Computed values

Calculations on MoRu2Si (P4/mmm, #123) with DFT-PBEsol yield a formation energy of -0.40 eV atom⁻¹.
With MACE-MPA-0 (machine-learned potential), we obtain for ordered LuSi0.25Ge0.75S (I-42m, #121) a formation energy of -1.29 eV atom⁻¹.